Calculated properties

| Formula | Space group | Case | Functional | Remark | Result | lab value |
|---|---|---|---|---|---|---|
| Sr4Pd8BiSb3 | Fmm2 | - | r2SCAN | - | formation energy -0.78 eV/atom | - |
| ordered In$_{0.5}$Al$_{0.5}$N | R3m, #160 | arsenic replacing nitrogen (As$_\text{N}$) (next to 1 Al and 3 In), site fraction 1/16 | WC | - | calculated energy gap between occupied and unoccupied states 0.000 eV | - |
| cotunnite-type MnF2 | Pnma | (010) surface, 10.5 Å film | HSE06 | not the ground state; doubtful: the cells may differ in a second way, such as a distortion that only some of them made, so their differences needn't come from the stated change | calculated band gap 4.15 eV | bulk MnF2 (rutile, P42/mnm): band gap 9.0 eV |
| Bi1 In1(010) surface | Pmmn, #59 | 11.3-Å-thick slab | PET-OMat-S (machine-learned potential) | - | surface energy 0.20 J/m² | - |
| NaTl2BiI6 | R3 | Pb substituting for Tl (site 1 of 2), 12.5% Pb | r2SCAN | - | lattice parameter along the a axis 8.443 angstrom; unit-cell parameter c 21.61 angstrom; average of the 6 shortest interatomic distances from the doping site 3.290 angstrom; ΔV/V (per-atom volumes) 0.371 % | - |
| Au1 In2 Sc3(110) surface | P4/mmm, #123 | 9.4-Å-thick slab | r2SCAN | - | E$_{vac}$ − E$_F$ 3.86 eV | - |
| C4 Ta3 Ti1 | - | (11$\bar{2}$0) surface slab, slab thickness ca. 8 Å, Miller indices {110} referred to the underlying cubic lattice | HSE06 | - | mean density of states in a window of roughly ±0.2 eV centred on E$_F$ 0.240 states/eV per atom | - |
| MgCd2S2Se | Imm2 | (100) surface, 4.1 Å film | HSE06 | - | electron affinity χ 3.33 eV | - |